Simulation summary

We ran PBE0-D3(BJ) on r²SCAN+rVV10 geometries on the reaction Si-O + H2 → Si-H + H-O of one molecule with one Si-O bond in organosilicate glass (SiCOH) with CH3/Si = 2/3 (Si₂₇C₁₈O₄₅H₅₄ model) (one site picked for a low-lying TS, d(Si–O) = 1.64 Å, ∠Si–O–Si = 127°, attacked Si bound to 3 O + 1 C, leaving O to 2 Si) (remark: not checked against measurements; the glass is a bond-switching model) and found that its energy of the unreacted molecule adjacent to the bond vs. the isolated molecule and guest-free glass is 0.02 eV.
We ran r²SCAN+rVV10 on the reaction Si-C + H2O → Si-OH + H-C of one molecule with one Si-C bond in Si₄₂C₁₀O₆₄ model of amorphous silicon oxycarbide containing 9 at.% carbon and no hydrogen (one site selected for low TS energy, d(Si–C) = 1.94 Å, attacked Si with 3 O and 1 C neighbors, leaving C with 4 Si, ∠Si–C–Si = 106°, 110°, 114° from the attacked bond) (remark: not checked against measurements; the glass is a bond-switching model) and found that its energy of the unreacted molecule adjacent to the bond vs. the isolated molecule and guest-free glass is -0.60 eV.
We ran PBE0-D3(BJ) on r²SCAN+rVV10 geometries on the reaction Si-O + HCl → Si-Cl + H-O of one molecule with one Si-O bond in amorphous SiO₂ (OH/Si = 1/6, modeled as Si₃₆O₇₅H₆) (for one 1.64 Å Si–O bond chosen for its low-energy transition state, attacked Si coordinated by 4 O, leaving O by 2 Si, Si–O–Si angle 125°) (remark: not checked against measurements; the glass is a bond-switching model) and found that its energy of the unreacted molecule adjacent to the bond vs. the isolated molecule and guest-free glass is -0.43 eV.
When the reaction B-O + NH3 → B-NH2 + H-O of one molecule with one B-O bond in B/P co-doped amorphous silica (3 B and 2 P per 14 Si, Si₂₈B₆P₄O₇₅ supercell) (at one 1.36 Å bond selected for low product energy, attacked B coordinated by 3 O, leaving O by 1 B and 1 Si, B–O–Si angle 149°) is calculated with rev-vdW-DF2 on r²SCAN+rVV10 geometries (remark: not checked against measurements; the glass is a bond-switching model), the energy of the unreacted molecule adjacent to the bond vs. the isolated molecule and guest-free glass is -0.93 eV.